Relaxed structures from a DFT study of these cases:
- Al on Si's site with added H near the interface of nitrided SiO2 on the polar faces of 4H-SiC
- Al on Si's site near the interface of nitrided SiO2 on the polar faces of 4H-SiC

They can include metastable forms and reference structures, such as a clean host or a free molecule. Learned potentials proposed many of the starting structures, and made any amorphous part.

A periodic cell (AlC83H3N13O62Si121, charge -1), relaxed in HSE06:
283
Lattice="11.0972 0 0 -0.4268 11.089 0 -0.4669 -0.38 26.8402" pbc="T T T"
C 7.991 0.702 0.559
C 2.033 2.062 0.731
C 3.289 7.292 0.705
C 0.205 7.946 0.693
C 10.132 2.94 0.82
C 6.336 6.519 0.765
N 5.009 1.379 0.947
C 1.216 5.06 0.884
N 8.375 8.788 0.909
N 5.407 9.568 0.89
N 10.546 10.971 0.919
N 7.097 3.61 0.992
N 4.196 4.286 0.995
N 9.249 5.825 1.028
N 2.452 10.251 0.963
Si 9.732 1.134 1.33
Si 5.027 7.856 1.307
Si 1.993 8.551 1.349
Si 10.047 9.289 1.317
Si 7.105 10.009 1.278
Si 1.58 0.325 1.382
Si 6.684 1.904 1.371
Si 3.763 2.591 1.387
Si 0.767 3.334 1.446
Si 2.947 5.518 1.446
Si 8.047 7.078 1.423
Si 4.141 10.76 1.388
Si 8.777 4.138 1.454
Si 5.844 4.78 1.457
Si -0.16 6.251 1.486
C 9.685 1.136 3.228
C 4.994 7.776 3.214
C 1.993 8.499 3.241
C 10.127 9.241 3.223
C 7.13 10.033 3.2
C 1.58 0.381 3.264
C 6.713 1.858 3.256
C 3.715 2.594 3.275
C 0.748 3.336 3.307
C 8.833 4.09 3.315
C 5.857 4.832 3.317
C 2.884 5.568 3.308
C -0.119 6.291 3.332
C 7.979 7.06 3.292
C 4.143 10.736 3.267
Si 6.277 0.143 3.895
Si 3.288 0.872 3.909
Si 0.301 1.607 3.901
Si 8.409 2.355 3.905
Si 5.429 3.092 3.913
Si 2.455 3.832 3.928
Si 10.549 4.564 3.937
Si 7.558 5.332 3.937
Si 4.585 6.066 3.921
Si 1.592 6.79 3.924
Si 9.69 7.542 3.92
Si 6.699 8.301 3.876
Si 3.71 9.008 3.881
Si 0.723 9.741 3.889
Si 8.839 10.489 3.862
C 6.276 0.142 5.789
C 3.291 0.877 5.795
C 0.301 1.61 5.785
C 8.413 2.354 5.791
C 5.434 3.097 5.795
C 2.449 3.838 5.803
C 10.55 4.574 5.809
C 7.558 5.329 5.81
C 4.582 6.067 5.8
C 1.588 6.795 5.806
C 9.688 7.542 5.799
C 6.696 8.287 5.776
C 3.711 9.007 5.781
C 0.728 9.739 5.78
C 8.837 10.483 5.761
Si 1.582 0.373 6.41
Si 9.691 1.113 6.404
Si 6.708 1.863 6.426
Si 3.73 2.604 6.42
Si 0.737 3.34 6.416
Si 8.834 4.088 6.415
Si 5.854 4.828 6.431
Si 2.877 5.567 6.423
Si -0.128 6.31 6.42
Si 7.979 7.054 6.427
Si 4.996 7.789 6.427
Si 2.008 8.517 6.435
Si 10.118 9.262 6.423
Si 7.129 10.003 6.415
Si 4.141 10.732 6.424
C 1.585 0.37 8.282
C 9.691 1.109 8.275
C 6.707 1.868 8.308
C 3.736 2.609 8.289
C 0.737 3.344 8.288
C 8.828 4.095 8.28
C 5.85 4.827 8.311
C 2.881 5.568 8.291
C -0.133 6.317 8.288
C 7.982 7.05 8.311
C 4.995 7.783 8.309
C 2.006 8.517 8.324
C 10.12 9.267 8.308
C 7.126 10 8.3
C 4.138 10.731 8.313
Si -0.115 -0.1 8.948
Si 7.987 0.634 8.939
Si 4.997 1.37 8.945
Si 2.036 2.086 8.889
Si 10.094 2.843 8.868
Si 7.132 3.599 8.941
Si 1.166 5.106 8.891
Si 9.27 5.812 8.939
Si 8.411 8.778 8.945
Si 4.146 4.334 8.952
Si 6.274 6.553 8.95
Si 3.29 7.285 8.962
Si 0.293 8.03 8.966
Si 5.419 9.501 8.953
Si 2.428 10.24 8.97
C 2.047 2.082 10.737
C 10.085 2.843 10.71
C 1.169 5.124 10.742
C -0.108 -0.089 10.841
C 7.988 0.64 10.827
C 4.992 1.371 10.832
C 7.14 3.604 10.828
C 9.274 5.809 10.833
C 6.278 6.552 10.839
C 8.409 8.786 10.823
C 5.41 9.49 10.844
C 4.151 4.337 10.851
C 3.285 7.275 10.852
C 0.278 8.028 10.863
C 2.419 10.235 10.871
Si 0.735 3.349 11.136
Si 9.712 1.15 11.439
Si 6.7 1.878 11.44
Si 8.87 4.072 11.44
Si 7.993 7.058 11.442
Si 1.591 0.414 11.525
Si 3.705 2.61 11.46
Si 5.868 4.83 11.48
Si 2.848 5.551 11.492
Si -0.118 6.291 11.496
Si 4.985 7.757 11.499
Si 1.987 8.495 11.514
Si 10.111 9.289 11.5
Si 7.117 10.005 11.455
Si 4.132 10.728 11.47
C 0.729 3.367 12.854
C 9.727 1.183 13.329
C 6.684 1.892 13.305
C 8 7.059 13.304
C 7.092 10.023 13.334
C 1.609 0.516 13.448
C 3.706 2.634 13.361
C 8.905 4.058 13.352
C 5.912 4.839 13.389
C 2.831 5.498 13.426
C -0.128 6.268 13.439
C 4.982 7.725 13.418
C 2.013 8.434 13.362
C 10.043 9.308 13.365
C 4.125 10.715 13.354
Si 6.242 0.165 13.934
Si 0.37 1.866 13.864
Si 8.411 2.363 13.918
Si 2.216 3.745 13.869
Si -0.368 4.406 13.889
Si 7.667 5.339 13.918
Si 3.672 8.97 13.935
Si 8.798 10.551 13.93
Si 3.324 0.914 13.983
Si 5.426 3.139 13.979
Si 4.555 5.968 14.049
Si 9.678 7.607 13.96
Si 6.705 8.271 13.963
Si 1.576 6.743 14.076
Al 0.722 9.783 14.123
C 0.741 3.316 15.163
H 6.726 8.274 15.444
O 7.957 5.452 15.533
O 3.636 0.992 15.612
O 8.383 2.196 15.558
O 3.485 8.925 15.563
O 8.541 10.743 15.568
N 6.295 0.418 15.678
N 5.378 3.111 15.743
O 4.556 5.676 15.692
N 9.531 7.763 15.685
N 1.623 6.779 15.867
N 0.761 9.429 15.972
Si 7.918 0.757 16.172
Si 5.053 1.472 16.27
H 0.73 3.281 16.251
Si 2.128 8.426 16.312
Si 9.004 6.307 16.423
Si 5.008 4.493 16.724
O 10.36 5.409 16.696
Si -0.59 8.739 16.749
Si 0.612 6.224 17.175
O 6.11 5.165 17.721
O 7.915 0.862 17.757
O 3.917 3.92 17.829
O 8.231 6.736 17.751
O 0.002 7.611 17.781
O 2.638 8.323 17.835
O 4.911 1.514 17.891
O 9.731 9.619 17.879
Si 6.882 6.333 18.516
O 1.158 5.608 18.61
Si 3.988 2.568 18.73
O 5.973 7.664 18.698
O 0.279 0.61 18.816
O 2.515 1.944 18.927
Si 9.999 10.444 19.226
Si 7.622 0.377 19.253
Si 2.483 8.807 19.344
O 6.038 10.325 19.312
O 2.067 10.37 19.346
Si 1.728 0.693 19.532
Si 5.542 8.828 19.735
O 9.003 -0.222 19.794
O 7.435 5.8 19.935
Si 0.681 6.353 20.008
O 3.956 8.768 20.003
O 7.387 1.717 20.125
O 10.141 6.186 20.131
O 1.442 7.806 20.098
O 4.588 2.769 20.214
O -0.394 9.806 20.584
Si 8.8 5.496 20.744
O 8.91 3.867 20.85
O 1.442 0.843 21.137
O 6.231 8.455 21.143
Si 7.894 2.692 21.321
O 1.181 5.645 21.393
Si 5.107 2.599 21.727
Si 0.211 10.688 21.822
O 6.523 3.373 21.875
O 5.428 1.068 22.169
O 8.566 6.091 22.223
O 7.639 10.393 22.172
O 8.611 1.827 22.492
Si 6.625 9.194 22.501
O 3.979 3.111 22.75
O 10.54 0.1 22.766
O 1.252 9.929 22.81
Si 8.978 0.334 23
Si 1.285 5.771 22.991
O 5.346 9.813 23.261
O 7.34 8.133 23.44
Si 5.294 0.231 23.545
O 1.833 4.364 23.537
Si 7.733 6.583 23.491
O 2.331 6.909 23.456
O 6.4 5.687 23.689
O -0.095 6.108 23.752
O 3.737 0.201 23.893
Si 3.183 3.658 24.031
Si 2.034 10.358 24.166
O 8.633 0.021 24.569
O 4.577 7.31 24.671
O 6.153 0.863 24.786
O 4.194 4.676 24.774
Si 5.287 5.86 24.834
O 8.641 6.524 24.807
Si 2.983 7.517 24.792
O 2.55 9.046 24.928
O 1.518 0.139 25.139
O 2.647 2.538 25.07
Si 10.127 6.045 25.11
O -0.045 2.166 25.234
O 8.281 2.364 25.367
Si 7.612 0.863 25.521
O 9.983 4.468 25.489
Si 1.432 1.658 25.696
Si 9.741 2.91 25.845
O 2.548 6.713 26.14
O -0.299 7.14 26.14
O 6.095 5.879 26.224
H 0.789 4.686 26.635

A periodic cell (AlC83H3N13O62Si121, net moment 1 μB), relaxed in HSE06:
283
Lattice="11.0972 0 0 -0.4268 11.089 0 -0.4669 -0.38 26.8402" pbc="T T T"
C 7.991 0.702 0.559
C 2.033 2.062 0.732
C 3.289 7.292 0.704
C 0.205 7.946 0.693
C 10.132 2.94 0.82
C 6.337 6.519 0.764
N 5.009 1.379 0.947
C 1.216 5.061 0.884
N 8.375 8.789 0.909
N 5.407 9.568 0.891
N 10.546 10.972 0.92
N 7.097 3.61 0.993
N 4.196 4.286 0.996
N 9.249 5.825 1.029
N 2.452 10.251 0.964
Si 9.732 1.135 1.327
Si 5.027 7.856 1.303
Si 1.993 8.552 1.346
Si 10.048 9.289 1.313
Si 7.105 10.01 1.274
Si 1.579 0.326 1.378
Si 6.685 1.904 1.368
Si 3.762 2.591 1.383
Si 0.768 3.334 1.443
Si 2.947 5.519 1.444
Si 8.047 7.079 1.419
Si 4.141 10.76 1.384
Si 8.777 4.138 1.451
Si 5.844 4.78 1.454
Si -0.16 6.251 1.484
C 9.685 1.136 3.228
C 4.994 7.777 3.214
C 1.993 8.5 3.241
C 10.127 9.241 3.223
C 7.13 10.033 3.199
C 1.58 0.382 3.265
C 6.713 1.859 3.256
C 3.715 2.594 3.275
C 0.748 3.336 3.308
C 8.833 4.09 3.315
C 5.857 4.832 3.317
C 2.884 5.568 3.309
C -0.119 6.291 3.332
C 7.979 7.06 3.292
C 4.143 10.736 3.267
Si 6.278 0.144 3.89
Si 3.288 0.873 3.904
Si 0.301 1.607 3.896
Si 8.409 2.355 3.901
Si 5.429 3.093 3.909
Si 2.455 3.832 3.923
Si 10.549 4.564 3.933
Si 7.558 5.332 3.932
Si 4.585 6.067 3.916
Si 1.592 6.79 3.918
Si 9.69 7.542 3.915
Si 6.7 8.302 3.87
Si 3.71 9.009 3.875
Si 0.723 9.741 3.884
Si 8.839 10.489 3.856
C 6.276 0.142 5.788
C 3.291 0.877 5.795
C 0.301 1.611 5.785
C 8.413 2.354 5.791
C 5.434 3.098 5.795
C 2.449 3.838 5.804
C 10.549 4.573 5.809
C 7.558 5.329 5.809
C 4.582 6.068 5.8
C 1.588 6.795 5.805
C 9.688 7.542 5.799
C 6.696 8.287 5.776
C 3.711 9.008 5.78
C 0.727 9.74 5.779
C 8.837 10.484 5.76
Si 1.582 0.374 6.402
Si 9.691 1.113 6.397
Si 6.708 1.864 6.42
Si 3.73 2.605 6.412
Si 0.736 3.34 6.41
Si 8.834 4.089 6.409
Si 5.853 4.829 6.423
Si 2.877 5.568 6.415
Si -0.128 6.309 6.412
Si 7.979 7.055 6.42
Si 4.996 7.79 6.418
Si 2.008 8.518 6.425
Si 10.118 9.263 6.414
Si 7.129 10.004 6.408
Si 4.141 10.733 6.416
C 1.585 0.371 8.281
C 9.691 1.109 8.274
C 6.707 1.869 8.308
C 3.736 2.61 8.289
C 0.736 3.344 8.289
C 8.827 4.095 8.28
C 5.849 4.829 8.31
C 2.879 5.568 8.291
C -0.134 6.316 8.287
C 7.981 7.05 8.31
C 4.995 7.785 8.308
C 2.005 8.518 8.322
C 10.119 9.267 8.306
C 7.126 10.001 8.3
C 4.139 10.733 8.312
Si -0.115 -0.1 8.938
Si 7.987 0.635 8.932
Si 4.998 1.372 8.938
Si 2.037 2.087 8.881
Si 10.092 2.843 8.862
Si 7.131 3.599 8.934
Si 4.146 4.335 8.943
Si 1.164 5.104 8.884
Si 9.268 5.811 8.932
Si 6.274 6.554 8.942
Si 3.291 7.285 8.946
Si 8.411 8.778 8.937
Si 5.421 9.502 8.944
Si 0.29 8.028 8.951
Si 2.43 10.242 8.955
C 2.048 2.082 10.736
C 10.084 2.843 10.709
C 1.165 5.121 10.743
C -0.107 -0.09 10.84
C 7.988 0.642 10.827
C 4.991 1.374 10.833
C 7.137 3.607 10.827
C 4.149 4.341 10.849
C 9.271 5.809 10.833
C 6.276 6.554 10.838
C 3.288 7.272 10.849
C 8.41 8.786 10.822
C 5.412 9.492 10.844
C 0.275 8.024 10.857
C 2.422 10.237 10.866
Si 0.732 3.345 11.13
Si 9.711 1.15 11.431
Si 6.7 1.882 11.436
Si 8.866 4.071 11.434
Si 7.992 7.059 11.436
Si 7.119 10.007 11.448
Si 1.592 0.413 11.508
Si 3.704 2.615 11.454
Si 5.866 4.833 11.475
Si 2.842 5.55 11.482
Si -0.122 6.285 11.489
Si 4.987 7.762 11.491
Si 1.981 8.498 11.471
Si 10.11 9.288 11.485
Si 4.138 10.733 11.461
C 0.732 3.357 12.853
C 9.73 1.178 13.328
C 6.685 1.896 13.304
C 7.993 7.059 13.302
C 2.05 8.388 13.335
C 7.099 10.022 13.332
C 1.628 0.509 13.443
C 3.707 2.649 13.36
C 8.901 4.054 13.351
C 5.909 4.845 13.388
C 2.83 5.508 13.42
C -0.138 6.254 13.441
C 4.976 7.727 13.415
C 10.055 9.294 13.36
C 4.135 10.726 13.353
Si 6.254 0.176 13.94
Si 0.361 1.862 13.871
Si 8.409 2.362 13.921
Si 2.204 3.743 13.878
Si -0.381 4.392 13.892
Si 7.664 5.338 13.921
Si 8.799 10.554 13.934
Si 3.337 0.927 13.991
Si 5.43 3.146 13.986
Si 9.668 7.599 13.967
Si 6.707 8.278 13.968
Si 3.694 9 13.953
Si 4.554 5.97 14.058
Si 1.544 6.72 14.11
Al 0.682 9.824 14.165
C 0.734 3.309 15.169
H 6.718 8.279 15.448
O 7.956 5.451 15.532
O 3.644 0.997 15.614
O 8.392 2.192 15.559
O 3.474 8.933 15.567
O 8.548 10.741 15.569
N 6.302 0.421 15.679
N 5.383 3.116 15.745
O 4.544 5.675 15.694
N 9.528 7.76 15.687
N 1.62 6.77 15.879
N 0.764 9.409 15.966
Si 7.925 0.756 16.184
Si 5.063 1.478 16.28
H 0.72 3.273 16.256
Si 2.135 8.412 16.336
Si 8.997 6.303 16.432
Si 5.008 4.496 16.735
O 10.356 5.406 16.696
Si -0.6 8.73 16.759
Si 0.604 6.212 17.198
O 6.111 5.175 17.717
O 7.917 0.859 17.763
O 3.916 3.917 17.829
O 8.224 6.746 17.75
O 0.002 7.609 17.782
O 2.643 8.308 17.848
O 4.919 1.519 17.895
O 9.744 9.632 17.874
Si 6.878 6.34 18.528
O 1.156 5.602 18.621
Si 3.989 2.568 18.74
O 5.967 7.668 18.702
O 0.275 0.617 18.821
O 2.518 1.936 18.918
Si 10.002 10.448 19.236
Si 7.619 0.375 19.264
O 6.03 10.329 19.311
O 2.057 10.363 19.325
Si 2.481 8.803 19.36
Si 1.728 0.691 19.535
Si 5.541 8.832 19.746
O 8.997 -0.24 19.792
O 7.439 5.8 19.935
Si 0.681 6.343 20.029
O 3.954 8.772 20.013
O 7.394 1.718 20.128
O 10.143 6.182 20.132
O 1.439 7.799 20.101
O 4.587 2.772 20.218
O -0.388 9.807 20.585
Si 8.801 5.495 20.755
O 8.91 3.868 20.855
O 1.455 0.835 21.139
O 6.237 8.458 21.145
Si 7.894 2.693 21.33
O 1.185 5.635 21.404
Si 5.106 2.603 21.736
Si 0.216 10.686 21.83
O 6.522 3.377 21.875
O 5.428 1.071 22.171
O 8.566 6.099 22.226
O 7.642 10.396 22.174
O 8.61 1.828 22.499
Si 6.628 9.197 22.508
O 10.542 0.107 22.762
O 3.974 3.116 22.751
O 1.253 9.923 22.815
Si 8.98 0.335 23.005
Si 1.287 5.768 23.005
O 5.344 9.814 23.259
O 7.341 8.136 23.446
Si 5.293 0.232 23.547
Si 7.733 6.586 23.497
O 2.334 6.908 23.458
O 1.831 4.362 23.554
O 6.401 5.688 23.689
O -0.097 6.111 23.754
O 3.736 0.2 23.892
Si 3.184 3.656 24.04
Si 2.036 10.356 24.171
O 8.636 0.021 24.573
O 4.58 7.308 24.678
O 6.153 0.863 24.787
O 4.198 4.674 24.781
Si 5.29 5.858 24.836
O 8.64 6.524 24.812
Si 2.986 7.516 24.795
O 2.553 9.046 24.934
O 1.517 0.136 25.142
O 2.653 2.533 25.076
Si 10.127 6.046 25.112
O -0.044 2.166 25.234
O 8.281 2.365 25.368
Si 7.613 0.864 25.521
O 9.984 4.469 25.491
Si 1.432 1.656 25.696
Si 9.742 2.911 25.843
O 2.546 6.71 26.141
O -0.298 7.14 26.142
O 6.101 5.877 26.225
H 0.79 4.686 26.636

A periodic cell (AlC83H3N13O62Si121, charge +1), relaxed in HSE06:
283
Lattice="11.0972 0 0 -0.4268 11.089 0 -0.4669 -0.38 26.8402" pbc="T T T"
C 7.991 0.702 0.557
C 2.032 2.061 0.731
C 3.289 7.291 0.699
C 0.206 7.945 0.689
C 10.132 2.939 0.817
C 6.338 6.518 0.76
N 5.009 1.378 0.947
C 1.217 5.059 0.883
N 8.375 8.788 0.909
N 5.407 9.568 0.889
N 10.546 10.971 0.919
N 7.097 3.609 0.993
N 4.196 4.285 0.996
N 9.249 5.824 1.03
N 2.452 10.251 0.964
Si 9.732 1.135 1.319
Si 5.028 7.856 1.294
Si 1.993 8.551 1.339
Si 10.048 9.289 1.306
Si 7.106 10.01 1.266
Si 1.579 0.325 1.371
Si 6.685 1.903 1.361
Si 3.761 2.589 1.376
Si 0.767 3.332 1.437
Si 8.778 4.136 1.444
Si 5.844 4.779 1.448
Si 2.948 5.518 1.437
Si 8.048 7.078 1.413
Si 4.141 10.76 1.377
Si -0.159 6.25 1.477
C 9.685 1.135 3.226
C 4.994 7.776 3.21
C 1.993 8.498 3.239
C 10.127 9.24 3.221
C 7.13 10.032 3.197
C 1.58 0.38 3.263
C 6.713 1.858 3.255
C 3.715 2.593 3.273
C 0.748 3.335 3.306
C 8.833 4.089 3.313
C 5.858 4.831 3.315
C 2.884 5.567 3.307
C -0.119 6.289 3.33
C 7.979 7.059 3.29
C 4.143 10.735 3.264
Si 8.839 10.489 3.849
Si 6.278 0.143 3.883
Si 3.288 0.872 3.896
Si 0.301 1.606 3.889
Si 8.409 2.354 3.894
Si 5.429 3.092 3.901
Si 2.455 3.831 3.916
Si 10.549 4.562 3.925
Si 7.558 5.331 3.925
Si 4.585 6.066 3.908
Si 1.591 6.789 3.911
Si 9.69 7.541 3.908
Si 6.699 8.302 3.863
Si 3.71 9.008 3.867
Si 0.723 9.741 3.877
C 6.277 0.14 5.787
C 3.291 0.876 5.793
C 0.302 1.609 5.783
C 8.414 2.352 5.789
C 5.435 3.096 5.792
C 2.449 3.836 5.801
C 10.55 4.571 5.807
C 7.559 5.327 5.807
C 4.582 6.066 5.797
C 1.589 6.794 5.803
C 9.689 7.54 5.797
C 6.697 8.286 5.773
C 3.712 9.006 5.777
C 0.728 9.738 5.777
C 8.838 10.482 5.758
Si 1.583 0.372 6.395
Si 9.691 1.111 6.39
Si 6.709 1.862 6.412
Si 3.732 2.603 6.404
Si 0.738 3.337 6.402
Si 8.835 4.086 6.401
Si 5.855 4.827 6.415
Si 2.878 5.566 6.406
Si -0.126 6.306 6.405
Si 7.98 7.052 6.412
Si 4.997 7.787 6.411
Si 2.009 8.516 6.418
Si 10.119 9.26 6.408
Si 7.13 10.001 6.401
Si 4.143 10.731 6.408
C 1.585 0.369 8.28
C 9.691 1.106 8.272
C 6.707 1.867 8.306
C 3.737 2.61 8.286
C 0.736 3.342 8.288
C 8.828 4.094 8.278
C 5.85 4.827 8.307
C 2.879 5.567 8.288
C -0.134 6.314 8.286
C 7.982 7.049 8.308
C 4.995 7.784 8.306
C 2.005 8.516 8.32
C 10.12 9.265 8.305
C 7.127 10 8.299
C 4.139 10.732 8.31
Si -0.115 -0.103 8.935
Si 7.988 0.632 8.929
Si 5 1.37 8.933
Si 2.041 2.085 8.876
Si 10.092 2.839 8.857
Si 7.133 3.597 8.93
Si 4.15 4.333 8.937
Si 1.168 5.1 8.88
Si 9.269 5.808 8.928
Si 6.276 6.551 8.938
Si 3.293 7.282 8.944
Si 0.292 8.024 8.95
Si 8.412 8.774 8.932
Si 5.423 9.499 8.941
Si 2.433 10.239 8.953
C 2.049 2.081 10.734
C 10.078 2.843 10.707
C 1.163 5.124 10.743
C -0.109 -0.089 10.838
C 7.984 0.643 10.826
C 4.989 1.376 10.831
C 7.135 3.608 10.825
C 4.148 4.344 10.846
C 9.268 5.809 10.832
C 6.273 6.555 10.835
C 3.288 7.272 10.848
C 8.407 8.787 10.819
C 5.41 9.493 10.842
C 0.273 8.023 10.857
C 2.42 10.237 10.865
Si 0.721 3.346 11.128
Si 9.705 1.152 11.433
Si 6.696 1.886 11.44
Si 8.86 4.074 11.437
Si 7.988 7.064 11.439
Si 1.585 0.415 11.512
Si 3.698 2.619 11.457
Si 5.862 4.837 11.48
Si 2.836 5.553 11.489
Si -0.13 6.287 11.495
Si 4.983 7.765 11.498
Si 1.973 8.501 11.492
Si 10.104 9.293 11.488
Si 7.116 10.012 11.452
Si 4.132 10.738 11.466
C 0.737 3.353 12.851
C 9.729 1.179 13.328
C 6.685 1.895 13.305
C 7.994 7.058 13.301
C 2.036 8.404 13.343
C 7.098 10.02 13.333
C 1.625 0.515 13.437
C 3.709 2.654 13.357
C 8.903 4.05 13.351
C 5.912 4.844 13.388
C 2.833 5.503 13.42
C -0.131 6.248 13.439
C 4.98 7.725 13.415
C 10.051 9.297 13.358
C 4.136 10.723 13.353
Si 0.35 1.862 13.883
Si 8.404 2.363 13.931
Si 2.198 3.745 13.889
Si -0.384 4.392 13.908
Si 7.666 5.341 13.928
Si 8.796 10.558 13.945
Si 6.25 0.179 13.951
Si 3.331 0.928 14.001
Si 5.429 3.148 13.998
Si 9.665 7.606 13.977
Si 6.705 8.28 13.978
Si 3.679 8.993 13.955
Si 4.553 5.972 14.068
Si 1.547 6.737 14.117
Al 0.698 9.802 14.162
C 0.728 3.306 15.173
O 7.963 5.453 15.532
H 6.717 8.28 15.456
O 3.642 1.002 15.615
O 8.39 2.192 15.563
O 3.473 8.935 15.568
O 8.543 10.745 15.572
N 6.299 0.425 15.683
N 5.381 3.118 15.749
O 4.541 5.672 15.695
N 9.525 7.766 15.688
N 1.623 6.777 15.878
N 0.76 9.414 15.969
Si 7.921 0.758 16.198
Si 5.06 1.482 16.292
H 0.714 3.27 16.26
Si 2.134 8.421 16.346
Si 9.001 6.307 16.44
Si 5.008 4.499 16.748
O 10.364 5.41 16.681
Si -0.602 8.739 16.768
Si 0.607 6.215 17.203
O 6.116 5.182 17.713
O 7.909 0.863 17.772
O 3.915 3.918 17.832
O 8.227 6.748 17.752
O 0 7.611 17.778
O 4.916 1.523 17.901
O 2.643 8.313 17.853
O 9.736 9.636 17.876
Si 6.881 6.344 18.537
O 1.158 5.603 18.62
O 5.971 7.672 18.702
O 0.283 0.612 18.816
Si 3.987 2.572 18.754
O 2.518 1.938 18.923
Si 10.004 10.451 19.241
Si 7.618 0.379 19.28
O 6.032 10.33 19.317
O 2.065 10.365 19.332
Si 2.484 8.805 19.371
Si 1.73 0.691 19.542
O 9.002 -0.23 19.795
Si 5.545 8.831 19.754
O 7.444 5.797 19.937
Si 0.684 6.34 20.037
O 3.958 8.766 20.017
O 7.392 1.724 20.135
O 10.147 6.179 20.13
O 1.439 7.797 20.101
O 4.592 2.78 20.224
O -0.385 9.805 20.584
Si 8.805 5.496 20.761
O 8.913 3.869 20.863
O 1.451 0.835 21.142
O 6.244 8.453 21.149
Si 7.896 2.696 21.34
O 1.191 5.63 21.406
Si 5.109 2.606 21.744
Si 0.216 10.683 21.834
O 6.525 3.379 21.885
O 5.427 1.072 22.172
O 8.569 6.108 22.227
O 7.638 10.399 22.173
O 8.615 1.829 22.504
Si 6.629 9.198 22.512
O 10.542 0.099 22.766
O 3.974 3.118 22.755
O 1.255 9.919 22.815
Si 8.981 0.333 23.005
Si 1.292 5.766 23.007
O 5.341 9.813 23.258
Si 5.29 0.23 23.546
Si 7.734 6.591 23.498
O 2.34 6.906 23.457
O 7.344 8.142 23.454
O 1.83 4.362 23.563
O 6.402 5.692 23.687
O -0.094 6.114 23.752
O 3.734 0.199 23.895
Si 3.186 3.657 24.044
Si 2.036 10.353 24.172
O 8.636 0.019 24.574
O 4.582 7.309 24.691
O 6.15 0.861 24.788
O 4.2 4.674 24.786
Si 5.292 5.858 24.835
O 8.64 6.523 24.815
Si 2.987 7.515 24.794
O 2.552 9.043 24.939
O 1.517 0.133 25.145
O 2.656 2.532 25.081
Si 10.128 6.046 25.107
O -0.044 2.164 25.232
O 8.279 2.366 25.369
Si 7.611 0.865 25.514
O 9.988 4.47 25.494
Si 1.432 1.654 25.69
Si 9.742 2.911 25.837
O 2.543 6.707 26.141
O -0.296 7.138 26.141
O 6.107 5.871 26.225
H 0.789 4.684 26.634
